Simulation summary

r2SCAN meta-GGA gives InAl₄Sb₂As₃ (#119) a stiffness matrix element C13 of 46.44 GPa, a stiffness matrix element C33 of 95.79 GPa, a stiffness matrix element C44 of 46.02 GPa, a Poisson's ratio from the Hill-averaged bulk and shear moduli of 0.260, a Vickers hardness (empirical model) of 5.438 GPa and a longitudinal sound velocity v_l (polycrystalline) of 5.062 km/s. rev-vdW-DF2 predicts that TiSe2 (R-3m) has a stiffness matrix element C13 of 12.89 GPa, a stiffness matrix element C33 of 38.84 GPa, a stiffness matrix element C44 of 4.06 GPa and a Poisson's ratio from the Hill-averaged bulk and shear moduli of 0.303. r2SCAN meta-GGA gives Co₄Cu₃ (#139) (in the unit cell of Co₄Pt₃) a stiffness matrix element C13 of 70.86 GPa, a stiffness matrix element C33 of 103.8 GPa, a stiffness matrix element C44 of 77.33 GPa, a maximum local spin moment of 1.991 Bohr magnetons, a Poisson's ratio from the Hill-averaged bulk and shear moduli of 0.264 and a longitudinal sound velocity v_l (polycrystalline) of 4.285 km/s. DFT (PBEsol) gives MoCr2AlC2 (P63/mmc) a stiffness matrix element C13 of 128.3 GPa, a stiffness matrix element C33 of 366.4 GPa, a stiffness matrix element C44 of 108.4 GPa, a maximum local spin moment of 0.669 Bohr magnetons, a Poisson's ratio from the Hill-averaged bulk and shear moduli of 0.252 and a longitudinal sound velocity v_l (polycrystalline) of 7.526 km/s. HSE06+D3 gives Cu₂TeI₆ (#148) a stiffness matrix element C13 of 2.42 GPa, a stiffness matrix element C33 of 6.56 GPa, a stiffness matrix element C44 of 2.54 GPa and a Poisson's ratio from the Hill-averaged bulk and shear moduli of 0.234. r2SCAN meta-GGA predicts that Sc2TiPd (P4/mmm) has a stiffness matrix element C13 of 73.14 GPa, a stiffness matrix element C33 of 120.8 GPa, a stiffness matrix element C44 of 54.35 GPa, a Poisson's ratio from the Hill-averaged bulk and shear moduli of 0.300, a longitudinal sound velocity v_l (polycrystalline) of 5.380 km/s and a polycrystalline shear wave velocity of 2.873 km/s. DFT (PBEsol) predicts that PdAuBi₂ (#164) (at a pressure of 2 GPa) has a stiffness matrix element C13 of 78.75 GPa, a stiffness matrix element C33 of 172.9 GPa, a stiffness matrix element C44 of 32.88 GPa, a Poisson's ratio from the Hill-averaged bulk and shear moduli of 0.390, a longitudinal sound velocity v_l (polycrystalline) of 3.279 km/s and a polycrystalline shear wave velocity of 1.392 km/s. r2SCAN meta-GGA predicts that KScTe₂ (#194) has a stiffness matrix element C13 of 18.50 GPa, a stiffness matrix element C33 of 57.87 GPa, a stiffness matrix element C44 of 19.33 GPa, a Poisson's ratio from the Hill-averaged bulk and shear moduli of 0.248, a longitudinal sound velocity v_l (polycrystalline) of 3.723 km/s and a polycrystalline shear wave velocity of 2.156 km/s. DFT (PBEsol) gives Hf₂MoCd (#123) a stiffness matrix element C13 of 98.54 GPa, a stiffness matrix element C33 of 140.1 GPa, a stiffness matrix element C44 of 54.07 GPa, a Poisson's ratio from the Hill-averaged bulk and shear moduli of 0.323, a longitudinal sound velocity v_l (polycrystalline) of 4.000 km/s and a polycrystalline shear wave velocity of 2.044 km/s. DFT (PBEsol) gives MgIn2SnN4 (I-42m) a stiffness matrix element C13 of 113.0 GPa, a stiffness matrix element C33 of 169.7 GPa, a stiffness matrix element C44 of 87.23 GPa, a Poisson's ratio from the Hill-averaged bulk and shear moduli of 0.314, a longitudinal sound velocity v_l (polycrystalline) of 5.834 km/s and a polycrystalline shear wave velocity of 3.036 km/s. DFT-LDA predicts that RuCo₂NiSi₂ (#156) has a stiffness matrix element C13 of 161.6 GPa, a stiffness matrix element C33 of 438.5 GPa, a stiffness matrix element C44 of 71.64 GPa, a maximum local spin moment of 0.246 Bohr magnetons, a Poisson's ratio from the Hill-averaged bulk and shear moduli of 0.395 and a longitudinal sound velocity v_l (polycrystalline) of 6.351 km/s. DFT (PBEsol) predicts that ScYAl₂O₆ (#164) has a stiffness matrix element C13 of 151.6 GPa, a stiffness matrix element C33 of 295.2 GPa, a stiffness matrix element C44 of 133.4 GPa, a Poisson's ratio from the Hill-averaged bulk and shear moduli of 0.292, a longitudinal sound velocity v_l (polycrystalline) of 8.651 km/s and a polycrystalline shear wave velocity of 4.692 km/s.